Simulation summary

With r2SCAN, we obtain for an O atom (bonded to 1 In and 2 Ga; 2.93 Å from the defect) at interstitial H (charge -1; as H on metal; nearest metals In at 1.8 Å, Ga at 1.8 Å, Zn at 2.8 Å, Ga at 3.0 Å and In at 3.1 Å) in amorphous In-Ga-Zn-O (In:Ga:Zn = 2:3:1) (remark: such values missed their lab check; a learned potential made the glass; usually not the lowest form at this charge) a quadrupole coupling C_Q of ¹⁷O of 3.65 MHz and a field-gradient asymmetry η of 0.83.
Calculations on hydroxylated monoclinic ZrO<sub>2</sub>(-111), with 4.5 bridging OH per nm², after replacing 4.5 OH per nm² by Cl (1.33 nm² surface cell) with r2SCAN+rVV10 yield a mean Bader charge (added Cl bonded to 2 Zr) of -0.69 e and a mean Cl-Zr bond length (added Cl bonded to 2 Zr) of 2.667 Å.
Calculations on a Ga atom (bonded to 4 O; to 5 O without the defect; 3.61 Å from the defect) at an O vacancy holding two H (charge 0; as two H on metals; the missing O was bonded to 2 In, 1 Ga and 1 Zn; nearest metals In at 1.6 Å, Ga at 1.8 Å, Zn at 2.7 Å, In at 3.3 Å and Ga at 3.8 Å) in amorphous In-Ga-Zn-O (In:Ga:Zn = 1:3:2) with r2SCAN (remark: such values missed their lab check; a learned potential made the glass; the structure isn't a minimum in HSE06; includes a lasting rearrangement of the glass) yield a quadrupole coupling C_Q of ⁷¹Ga of -14.5 MHz and a field-gradient asymmetry η of 0.88.
With r2SCAN ΔSCF, we obtain for an O atom (bonded to 1 Al at 2.00 Å and 5 Ti at 2.23 to 2.38 Å; bonded to the added Al; in the electrode's outer plane) at Al on N's site (2.0 Å into the monoclinic ZrO2(010) from the electrode's outer plane) in a stack of TiN(001)/m-ZrO<sub>2</sub>(010)/TiN(001) stack with 5.5 extra O atoms per nm² (remark: atoms' shifts narrowly missed their lab check; one small model of the interface; includes a wider rearrangement of the stack; atoms move off their sites; the shift's zero is unsure by a few tenths of an eV) a core-level O 1s binding-energy shift (relative to the mean line 3 to 5.5 Å from the metal in the monoclinic ZrO2(010) without the defect) of 0.37 eV.